First-principles data

| Crystal | Space group | Method | ⟨q_Bader⟩(Na) [e] | ⟨q_Bader⟩(Mn) [e] | ⟨q_Bader⟩(Ta) [e] | ⟨q_Bader⟩(Se) [e] |
|---|---|---|---|---|---|---|
| Na3Mn2TaSe6 | #12 | r2SCAN | 0.86 | 1.20 | 2.05 | -1.17 |